Calculated properties

Q: What does LAK give for hexagonal Bi2Ge3O9 (P63/m, No. 176)?
A: The ΔE_f is -1.69 eV/atom.

Task: estimate the r²SCANh result for iseite (Mn2Mo3O8).
Answer: ΔE_f -2.13 eV/atom